First-principles data

orthorhombic Sc₃Ni₂Zn₃ (Cmcm); r²SCAN; bulk modulus B_0: 100 GPa